Simulation summary

Ni/Ag(111) (single adatom, B step, triangular microfacet)
functional: transition-state theory on r²SCAN+rVV10
remark: this method missed its lab check on barriers; the prefactor is assumed, and may be tenfold off; only a scale, as the barrier is under 3 kT
kex,down per path (T = 100 °C): 1.6e+11 s⁻¹
kex,down per path (T = 250 °C): 3.4e+11 s⁻¹
kex,down per path (T = 400 °C): 5.1e+11 s⁻¹